Calculated properties

an As vacancy with added H near the interface of Al2O3 on As-terminated GaAs(001) (0.7 Å into the GaAs from interface 1, the upper As-terminated (001) face of GaAs against Al2O3) was studied in HISS (remark: one site in one model; the glass itself may hold the carrier; its depth differs with its charge; the same calculation in HSE06 missed its lab check), where its thermodynamic charge transition level ε(0/-1) referenced to the GaAs valence band maximum equals 1.01 eV.